DFT results

crystal & case & functional & remark & result \\
\hline
the reaction Rh(CH2CHCHCH2)(Cp)* + O* → Rh(Cp)* + CH2CHCHCH2O* on Rh(111) & - & harmonic transition-state theory on RPBE//rev-vdW-DF2 & DFT didn't follow the whole path & log10 of the forward rate constant in s⁻¹ at 200 °C, per site at unit coverages -14.2; log10 of the forward rate constant in s⁻¹ at 300 °C, per site at unit coverages -9.6; log10 of the forward rate constant in s⁻¹ at 400 °C, per site at unit coverages -6.3; 300 °C reverse rate constant per site at unit coverages, log10(k/s⁻¹) -11.7 \\
reaction Ti(N(CH3)2)3Cp(NH)* → Ti(N(CH3)2)2Cp(NH)* + N(CH3)2* on N/Ti-terminated TiN(100) & - & harmonic transition-state theory on r2SCAN+rVV10//rev-vdW-DF2 & the same calculation in rev-vdW-DF2 missed its lab check on barriers & lg(k$_{fwd}$/s⁻¹) at 200 °C 12.5; lg(k$_{fwd}$/s⁻¹) at 300 °C 12.5; lg(k$_{fwd}$/s⁻¹) at 400 °C 12.6; 300 °C reverse rate constant per site at unit coverages, log10(k/s⁻¹) -2.0 \\
the reaction CHCHCHCHCC* → CCHCHCHCC* + H* on Mo(111) & - & harmonic transition-state theory on optB88-vdW//rev-vdW-DF2 & the same calculation in rev-vdW-DF2 missed its lab check on barriers & lg(k$_{fwd}$/s⁻¹) at 200 °C 10.9; lg(k$_{fwd}$/s⁻¹) at 300 °C 11.2; lg(k$_{fwd}$/s⁻¹) at 400 °C 11.4; 300 °C reverse rate constant per site at unit coverages, log10(k/s⁻¹) 5.8 \\
reaction Al(CH3CH(CH2)CH3)2(acac)* → Al(CH3CH(CH2)CH3)(acac)* + CH3CH(CH2)CH3* on Al-terminated RuAl(100) & acac: acetylacetonate & harmonic transition-state theory on optB88-vdW//rev-vdW-DF2 & the same calculation in rev-vdW-DF2 missed its lab check on barriers & lg(k$_{fwd}$/s⁻¹) at 200 °C 3.6; lg(k$_{fwd}$/s⁻¹) at 300 °C 5.2; lg(k$_{fwd}$/s⁻¹) at 400 °C 6.3; 300 °C reverse rate constant per site at unit coverages, log10(k/s⁻¹) 3.4; log10 of the reaction probability per gas-surface collision at 300 °C 0.0 \\
Mo(OH)Cl$_{4}$(ads) → MoOCl$_{4}$(ads) + H(ads) on Si-terminated tetragonal MoSi$_{2}$(112) & - & harmonic transition-state theory on optB88-vdW//rev-vdW-DF2 & the same calculation in rev-vdW-DF2 missed its lab check on barriers & lg(k$_{fwd}$/s⁻¹) at 200 °C 2.2; lg(k$_{fwd}$/s⁻¹) at 300 °C 4.2; lg(k$_{fwd}$/s⁻¹) at 400 °C 5.5 \\
*CHNCC → *CCNC + *H on the Al/Co-terminated CoAl(110) facet & - & harmonic transition-state theory on optB88-vdW//rev-vdW-DF2 & the same calculation in rev-vdW-DF2 missed its lab check on barriers; the program warned about an electronic state & lg(k$_{fwd}$/s⁻¹) at 200 °C 8.3; lg(k$_{fwd}$/s⁻¹) at 300 °C 9.3; lg(k$_{fwd}$/s⁻¹) at 400 °C 10.0; 300 °C reverse rate constant per site at unit coverages, log10(k/s⁻¹) 6.2 \\
Si(CH$_{3}$)(OH)* → CH$_{3}$* + SiOH* on Ru(0001) & - & harmonic transition-state theory on rev-vdW-DF2 & this method missed its lab check on barriers & lg(k$_{fwd}$/s⁻¹) at 200 °C 9.0; lg(k$_{fwd}$/s⁻¹) at 300 °C 9.8; lg(k$_{fwd}$/s⁻¹) at 400 °C 10.3; 300 °C reverse rate constant per site at unit coverages, log10(k/s⁻¹) 5.8 \\
dissociation of adsorbed SiH$_{2}$ into adsorbed SiH and H on Cu(111) & - & harmonic transition-state theory on rev-vdW-DF2 & this method missed its lab check on barriers & lg(k$_{fwd}$/s⁻¹) at 200 °C 11.1; lg(k$_{fwd}$/s⁻¹) at 300 °C 11.4; lg(k$_{fwd}$/s⁻¹) at 400 °C 11.7; 300 °C reverse rate constant per site at unit coverages, log10(k/s⁻¹) 11.0 \\
C6* chain cleavage to CCCC* and C2* over Al/Ir-terminated IrAl(110) & chain-C6: a chain of bare carbon atoms & harmonic transition-state theory on RPBE//rev-vdW-DF2 & - & lg(k$_{fwd}$/s⁻¹) at 200 °C -2.6; lg(k$_{fwd}$/s⁻¹) at 300 °C 0.0; lg(k$_{fwd}$/s⁻¹) at 400 °C 1.8; 300 °C reverse rate constant per site at unit coverages, log10(k/s⁻¹) 0.6 \\
IrF$_{6}$* + SiCl$_{3}$* → IrF$_{5}$* + SiCl$_{3}$F* on the Si-terminated IrSi(011) surface (b < a < c) & - & harmonic transition-state theory on rev-vdW-DF2 & this method missed its lab check on barriers; only an estimate, as no saddle converged; further bonds break past the saddle & log10 of the forward rate constant in s⁻¹ at 200 °C, per site at unit coverages 9.6; log10 of the forward rate constant in s⁻¹ at 300 °C, per site at unit coverages 10.0; log10 of the forward rate constant in s⁻¹ at 400 °C, per site at unit coverages 10.3; 300 °C reverse rate constant per site at unit coverages, log10(k/s⁻¹) -0.5 \\
Ta(NH$_{2}$)(ads) → Ta(NH)(ads) + H(ads) on ε-TaN(10$\bar{1}$1) (N termination) & - & harmonic transition-state theory on optB88-vdW//rev-vdW-DF2 & the same calculation in rev-vdW-DF2 missed its lab check on barriers & lg(k$_{fwd}$/s⁻¹) at 200 °C 4.7; lg(k$_{fwd}$/s⁻¹) at 300 °C 6.2; lg(k$_{fwd}$/s⁻¹) at 400 °C 7.3; 300 °C reverse rate constant per site at unit coverages, log10(k/s⁻¹) -3.9 \\
reaction cyclo[C(CCH3)CCHCHCH]* → cyclo[CCCHCHCH]* + CH3C* on Si-terminated CoSi2(111) & - & harmonic transition-state theory on r2SCAN+rVV10//rev-vdW-DF2 & the same calculation in rev-vdW-DF2 missed its lab check on barriers & lg(k$_{fwd}$/s⁻¹) at 200 °C -0.5; lg(k$_{fwd}$/s⁻¹) at 300 °C 1.9; lg(k$_{fwd}$/s⁻¹) at 400 °C 3.7; 300 °C reverse rate constant per site at unit coverages, log10(k/s⁻¹) 7.4 \\
the reaction SiFCH3* → SiCH3* + F* on W(110) & - & harmonic transition-state theory on rev-vdW-DF2 & this method missed its lab check on barriers & lg(k$_{fwd}$/s⁻¹) at 200 °C 12.0; lg(k$_{fwd}$/s⁻¹) at 300 °C 12.1; lg(k$_{fwd}$/s⁻¹) at 400 °C 12.2; 300 °C reverse rate constant per site at unit coverages, log10(k/s⁻¹) 7.2 \\
surface reaction Al(N(CH$_{3}$)$_{2}$)3F(ads) → Al(N(CH$_{3}$)$_{2}$)2F(ads) + N(CH$_{3}$)$_{2}$(ads) on aluminum-terminated Al$_{3}$Ti(110) & - & harmonic transition-state theory on r2SCAN+rVV10//rev-vdW-DF2 & the same calculation in rev-vdW-DF2 missed its lab check on barriers & lg(k$_{fwd}$/s⁻¹) at 200 °C 8.8; lg(k$_{fwd}$/s⁻¹) at 300 °C 9.6; lg(k$_{fwd}$/s⁻¹) at 400 °C 10.2; 300 °C reverse rate constant per site at unit coverages, log10(k/s⁻¹) 0.0 \\
loss of a C atom from CH$_{3}$CC* to the Si-terminated Mo$_{3}$Si(110) surface, leaving CH$_{3}$C* + C* & - & harmonic transition-state theory on r2SCAN+rVV10//rev-vdW-DF2 & the same calculation in rev-vdW-DF2 missed its lab check on barriers & lg(k$_{fwd}$/s⁻¹) at 200 °C -4.1; lg(k$_{fwd}$/s⁻¹) at 300 °C -1.0; lg(k$_{fwd}$/s⁻¹) at 400 °C 1.2; 300 °C reverse rate constant per site at unit coverages, log10(k/s⁻¹) 6.9 \\
Ni(CH$_{2}$CHCH$_{2}$)* -> Ni(CH$_{2}$CCH$_{2}$)* + H* on δ-Ni$_{2}$Si(100) with Ni termination, in the b < a < c setting & - & harmonic transition-state theory on optB88-vdW//rev-vdW-DF2 & the same calculation in rev-vdW-DF2 missed its lab check on barriers; the barrier may be too low, as DFT didn't follow the whole path & lg(k$_{fwd}$/s⁻¹) at 200 °C 4.0; lg(k$_{fwd}$/s⁻¹) at 300 °C 5.6; lg(k$_{fwd}$/s⁻¹) at 400 °C 6.8; 300 °C reverse rate constant per site at unit coverages, log10(k/s⁻¹) 10.7 \\
*SiHCH$_{3}$ → *CH$_{3}$ + *SiH on the Si-terminated (111) facet of C54-TiSi$_{2}$ & - & harmonic transition-state theory on optB88-vdW//rev-vdW-DF2 & the same calculation in rev-vdW-DF2 missed its lab check on barriers & lg(k$_{fwd}$/s⁻¹) at 200 °C -3.1; lg(k$_{fwd}$/s⁻¹) at 300 °C -0.5; lg(k$_{fwd}$/s⁻¹) at 400 °C 1.3; 300 °C reverse rate constant per site at unit coverages, log10(k/s⁻¹) 3.8 \\
dissociation of adsorbed CH$_{3}$Cl into adsorbed CH$_{3}$ and Cl on Ir(111) & - & harmonic transition-state theory on r2SCAN+rVV10//rev-vdW-DF2 & the same calculation in rev-vdW-DF2 missed its lab check on barriers; a stray imaginary mode, so a lower structure may lie near; the program warned about an electronic state & lg(k$_{fwd}$/s⁻¹) at 200 °C 2.7; lg(k$_{fwd}$/s⁻¹) at 300 °C 4.5; lg(k$_{fwd}$/s⁻¹) at 400 °C 5.9; 300 °C reverse rate constant per site at unit coverages, log10(k/s⁻¹) -5.7; log10 of the reaction probability per gas-surface collision at 300 °C -4.6 \\
reaction SiCl4* → SiCl3* + Cl* on Si-terminated PtSi(011) (axes b < a < c) precovered with 15.8 Si per nm² & 1.58 nm² of surface per periodic cell & harmonic transition-state theory on r2SCAN+rVV10//rev-vdW-DF2 & the same calculation in rev-vdW-DF2 missed its lab check on clean surfaces' barriers; the search may have missed a lower arrangement of the layer; may be too fast, as any rise to the separated fragments isn't counted & lg(k$_{fwd}$/s⁻¹) at 200 °C 4.6; lg(k$_{fwd}$/s⁻¹) at 300 °C 5.9; lg(k$_{fwd}$/s⁻¹) at 400 °C 6.8; log10 of the reaction probability per gas-surface collision at 300 °C -6.3 \\
the reaction WOF3* → WOF2* + F* on Si-terminated tetragonal WSi2(112) & - & harmonic transition-state theory on RPBE//rev-vdW-DF2 & no saddle, as the path falls straight to the products & lg(k$_{fwd}$/s⁻¹) at 200 °C 13.0; lg(k$_{fwd}$/s⁻¹) at 300 °C 13.1; lg(k$_{fwd}$/s⁻¹) at 400 °C 13.1; 300 °C reverse rate constant per site at unit coverages, log10(k/s⁻¹) 9.1 \\
bond cleavage in ScCl$_{3}$* yielding ScCl$_{2}$* and Cl* on the Al/Sc-terminated (111) facet of Al$_{3}$Sc decorated with Sc adatoms at 10.3 nm⁻² & 1.16 nm² of surface per periodic cell & harmonic transition-state theory on r2SCAN+rVV10//rev-vdW-DF2 & the same calculation in rev-vdW-DF2 missed its lab check on clean surfaces' barriers; may include the slab's own magnetism; it may split as it lands; may be too fast, as any rise to the separated fragments isn't counted & lg(k$_{fwd}$/s⁻¹) at 200 °C 8.2; lg(k$_{fwd}$/s⁻¹) at 300 °C 9.0; lg(k$_{fwd}$/s⁻¹) at 400 °C 9.5 \\
elementary step Al(CH$_{3}$CH(CH$_{2}$)CH$_{3}$)3Cl* → Al(CH$_{3}$CH(CH$_{2}$)CH$_{3}$)3* + Cl* over the Al-terminated (110) surface of γ-TiAl & - & harmonic transition-state theory on rev-vdW-DF2 & this method missed its lab check on barriers & lg(k$_{fwd}$/s⁻¹) at 200 °C 6.6; lg(k$_{fwd}$/s⁻¹) at 300 °C 7.8; lg(k$_{fwd}$/s⁻¹) at 400 °C 8.7; 300 °C reverse rate constant per site at unit coverages, log10(k/s⁻¹) 10.1 \\
CH$_{3}$C(O)CC(CH$_{3}$)O* → CH$_{3}$C(C)O* + CH$_{3}$CO* on Ru/Si-terminated RuSi(110) with the CsCl structure & - & harmonic transition-state theory on optB88-vdW//rev-vdW-DF2 & the same calculation in rev-vdW-DF2 missed its lab check on barriers & lg(k$_{fwd}$/s⁻¹) at 200 °C 0.3; lg(k$_{fwd}$/s⁻¹) at 300 °C 2.4; lg(k$_{fwd}$/s⁻¹) at 400 °C 3.8; 300 °C reverse rate constant per site at unit coverages, log10(k/s⁻¹) 6.8 \\
dissociation of adsorbed CH$_{2}$CO into adsorbed CHCO and H on Co(0001) & - & harmonic transition-state theory on RPBE//rev-vdW-DF2 & - & lg(k$_{fwd}$/s⁻¹) at 200 °C 10.3; lg(k$_{fwd}$/s⁻¹) at 300 °C 10.8; lg(k$_{fwd}$/s⁻¹) at 400 °C 11.2; 300 °C reverse rate constant per site at unit coverages, log10(k/s⁻¹) 5.9; log10 of the reaction probability per gas-surface collision at 300 °C -3.7 \\